First-principles data

DFT (PBEsol) predicts that the (110) facet of antifluorite dilithium sulfide (8.1 Å film) has an electron affinity of 1.82 eV.
DFT-LDA gives the (11-20) facet of zinc silicon nitride (No. 156) (9.2 Å film) an electron affinity of 4.41 eV.
HSE06@PBE predicts that the (010) facet of GaAl4P4As (No. 8) (5.9 Å film) has an electron affinity of 4.83 eV.
DFT (PBEsol) predicts that the (100) facet of indium monochloride (No. 63) (4.3 Å film) has an electron affinity of 3.21 eV.